Simulation summary

Formula; Symmetry; Case; Theory; Remark; Result
monoclinic PtSnTiHfSe8; P2/m, monoclinic; -; BEEF-vdW; doubtful: it relaxed to a cell whose proportions differ from the given one's by over 8%; DOS within ~0.4 eV of E_F 0.298 states/eV per atom
Zr2Pd; Fmmm; -; HSE06 hybrid DFT; -; DOS within ~0.4 eV of E_F 0.547 states/eV per atom
orthorhombic Cd3BaO4; Cmmm, orthorhombic; -; DFT-LDA; -; DOS within ~0.4 eV of E_F 0.137 states/eV per atom
tetragonal Ir3Mn; P4/mmm, tetragonal; +2.25% (110) biaxial strain; r2SCAN meta-GGA; not the ground state; "DOS within ~0.4 eV of E_F 0.963 states/eV per atom; highest Γ-point phonon frequency of the simulation cell 225.9 cm⁻¹; largest atomic spin magnetic moment 3.599 μ_B; E_strain 25.03 meV atom⁻¹; average in-plane stress (tensile positive) 12.18 GPa"
orthorhombic ordered NbMo0.5W0.5; Imm2, orthorhombic; -; DFT (PBEsol); -; "DOS within ~0.4 eV of E_F 0.688 states/eV per atom; highest Γ-point phonon frequency of the simulation cell 257.4 cm⁻¹; mixing enthalpy with respect to Fd-3m NbW and Fd-3m NbMo -0.542 meV atom⁻¹"
BaCaMo4O8; Amm2; +3.6% uniaxial strain along [001], other dimensions held; DFT (PBEsol); -; "DOS within ~0.4 eV of E_F 0.326 states/eV per atom; E_strain 15.43 meV atom⁻¹; uniaxial tensile stress (negative in compression) 11.59 GPa"
orthorhombic NbZrB4; Pmma, orthorhombic; (2,2) superlattice; SCAN; -; DOS within ~0.4 eV of E_F 0.259 states/eV per atom
orthorhombic ordered Mo0.5W0.5Ge2; Cmmm, orthorhombic; -; DFT (PBEsol); -; "DOS within ~0.4 eV of E_F 0.267 states/eV per atom; highest Γ-point phonon frequency of the simulation cell 267.4 cm⁻¹; mixing enthalpy with respect to I4/mmm WGe2 and I4/mmm MoGe2 -1.546 meV atom⁻¹"
trigonal hafnium(IV) telluride; P-3m1, trigonal; -; WC; -; DOS within ~0.4 eV of E_F 0.306 states/eV per atom
rhombohedral Al2Ag6Ca3Sr; R3m, rhombohedral; -; HSE06 hybrid DFT; -; DOS within ~0.4 eV of E_F 0.432 states/eV per atom
hexagonal titanium(II) selenide; P6_3/mmc, hexagonal; -; DFT (PBEsol); -; DOS within ~0.4 eV of E_F 0.605 states/eV per atom
rhombohedral ordered NbSe1.75S0.25; R3m, rhombohedral; -; r2SCAN+D3(BJ)-ATM; -; DOS within ~0.4 eV of E_F 0.661 states/eV per atom